At the harmonic transition-state theory on r2SCAN+rVV10//rev-vdW-DF2 level, the bimolecular surface reaction of RuCl₄ and Si(CH₃)₃ adsorbates to RuCl₃ and SiCl(CH₃)₃ adsorbates on the (0001) face of ruthenium (remark: the same calculation in rev-vdW-DF2 missed its lab check on barriers; close to its periodic image, so may depend on the cell's size; the barrier may be too low, as DFT didn't follow the whole path; only an estimate, as no saddle converged) shows a log10 of the forward rate constant in s⁻¹ (200 °C, per site at unit coverages) of -14.5, a log10 of the forward rate constant in s⁻¹ (300 °C, per site at unit coverages) of -9.2, a log10 of the forward rate constant in s⁻¹ (400 °C, per site at unit coverages) of -5.4 and a log10 of the backward rate constant in s⁻¹ (300 °C, per site at unit coverages) of 1.7.
According to DFT (r2SCAN), an interstitial C atom (Cᵢ) in tetragonal Re₂Al in I4/mmm, no. 139 has a relaxation volume (216-site supercell) of 5.7 Å³, a distance from the defect atom to the nearest Al atom of 1.88 Å and a Bader charge of the C defect atom of -1.71 e.
At the rev-vdW-DF2 level, SiF₃I on Si-terminated NiSi₂(111) shows a zero-point energy change on adsorption of 0.02 eV, a net Bader charge on the adsorbate of -0.03 e, a work function change on adsorption (one adsorbate per 1.15 nm²) of 0.00 eV and a highest harmonic wavenumber of the adsorbate of 944 cm-1.
According to r2SCAN-D4//ωB97X-D3(BJ), gaseous PtMe3 (name: trimethylplatinum) (remark: not checked against measurements) has a vertical ionization energy of 7.37 eV, an adiabatic ionization energy of 6.50 eV, a vertical electron affinity of 0.83 eV, an adiabatic electron affinity of 1.75 eV and an anion vertical detachment energy of 2.39 eV.
At the r2SCAN-D4//PBE0-D3(BJ) level, the gas-phase reaction HfCp(NEtMe)3 → HfCp(NEtMe)2 + NEtMe (remark: not checked against measurements) shows a bond dissociation enthalpy at 298 K of 347.4 kJ/mol.
According to HSE06-D3//r2SCAN+rVV10, HCOOH adsorbed on hydroxylated monoclinic HfO₂(1̄11), with 2.3 terminal OH, 2.3 bridging OH and 2.3 H₂O per nm² (coverage 0.76 per nm², reacted: split into CHO2 (on Hf) and H (on O), 1 O-H bond opened) (remark: not checked against measurements; other products may be lower) has a reactive adsorption energy from the gas (negative if exothermic) of -1.72 eV.
At the HSE06-D3(BJ)//r2SCAN+rVV10 level, the reaction SiHCl(g) + H* → SiH2Cl* (insertion in a surface bond) at a surface Ge atom next to Si on H-covered Si(001)-2×1 (2.36 nm² cell) (remark: not checked against measurements; a lower path may exist) shows an activation barrier (from the adsorbed state) of 0.33 eV, a transition-state energy (relative to the separated reactants) of -0.75 eV and a reverse barrier of 2.00 eV.
According to rev-vdW-DF2, the band of the wag of AsH2 bonded to Si (one mode per cell) at the reacting site after the step AsH3(g) → AsH2* + H* (at the two atoms of one dimer (bare Si and bare Ge)) on (2×1) reconstruction of clean Si(001) (lateral cell size 2.4 nm²) (remark: the product may have lower forms) has a harmonic wavenumber of 579 cm-1.